Computed values

BiSbO4 (space group I41/a), at 7.5 GPa by DFT-PBE => relative volume variation -5.769 %
C11b MoSi2 by MACE-MPA-0 (machine-learned potential) => ΔE_f -0.51 eV atom⁻¹ [measured: formation enthalpy -131.9 kJ/mol (298 K)]
HfTiZr2O8 (space group C222) by AM05 => ΔE_f -3.46 eV atom⁻¹
ordered VS0.25Se1.75 (space group P3m1) by PBE+D3(BJ) => DOS within ~0.4 eV of E_F 0.507 states/eV per atom, spin polarization near E_F -17.89 %, maximum site-projected spin moment 0.823 μ_B
WTaS2Se2 (space group P3m1) by DFT (LDA) => DOS within ~0.4 eV of E_F 0.341 states/eV per atom
GeBi2Sb2Te7 (space group P3m1), under biaxial strain of +2% in the (0001) plane by HSE06@PBE (remark: doubtful: the step to a band edge, which was taken from another method's bands, may not hold here) => calculated minimum direct energy gap 0.342 eV
AgAl (space group Fd-3m) by DFT-PBEsol => lowest zone-center optical phonon frequency (negative if imaginary) 110.2 cm-1
rock-salt EuS (space group Fm-3m) by DFT-PBEsol => mean Fermi speed 1.494 10⁵ m/s, maximum site-projected spin moment 6.748 μ_B